Computed values

Compound & System & Method & Remark & Result \\
\hline
(1,3-cyclohexadiene)(methylcyclopentadienyl)iridium adsorbed on bare Ir(111) & coverage 0.98 per nm², intact & vdW-DF2 & the same calculation in r2SCAN+rVV10 missed its lab check; partly dissociated, with a bond stretched by over 18% & adsorption energy (negative if bound) -1.69 eV \\
HfCp2Me2 adsorbed on β-Si3N4(0001) with 6.0 F and 6.0 NH per nm² & coverage 0.67 per nm², intact & ωB97M-V//r2SCAN+rVV10 & not checked against measurements; at best metastable, as a reacted form is lower in r2SCAN+rVV10 & adsorption energy (negative if bound) -0.67 eV \\
(3-aminopropyl)triethoxysilane adsorbed on hydroxylated α-Al2O3(0001), with 15.3 bridging OH per nm² & coverage 0.73 per nm², intact & RPBE-D3//r2SCAN+rVV10 & not checked against measurements & adsorption energy (negative if bound) -1.45 eV \\
atomic F adsorbed on hydroxylated MgO(111), with 13.1 bridging OH per nm² & coverage 1.09 per nm² & rev-vdW-DF2//r2SCAN+rVV10 & not checked against measurements; a self-trapped state could be lower; the gap nearly closes, so it's sensitive to the cell and method; at best metastable, as a reacted form is lower in r2SCAN+rVV10 & adsorption energy (negative if bound) -2.59 eV; adsorption energy referenced to half a gas-phase F$_{2}$ molecule -1.41 eV \\